First-principles data

Calculations on a Ga atom (bonded to 4 O at 1.84 to 1.87 Å; 2.4 Å from the defect's centre; 2.3 Å into the amorphous InGa3Zn2O8 from the interface) at an O vacancy with added H (charge +3; 4.2 Å into the amorphous InGa3Zn2O8 from the interface) in a stack of all-amorphous HfO₂-on-InGa₃Zn₂O₈ stack with PBEsol ΔSCF on HSE06 geometries (remark: atoms' shifts narrowly missed their lab check; one small model of the interface; includes a wider rearrangement of the stack; atoms move off their sites; the passivant doesn't stay bonded at the defect) yield a core-level Ga 2p binding-energy shift (relative to the mean line inside the amorphous InGa3Zn2O8 without the defect) of 0.96 eV, an initial-state part of the Ga 2p shift (relative to the mean line inside the amorphous InGa3Zn2O8 without the defect) of 0.98 eV and a final-state (screening) part of the Ga 2p shift (relative to the mean line inside the amorphous InGa3Zn2O8 without the defect) of -0.02 eV.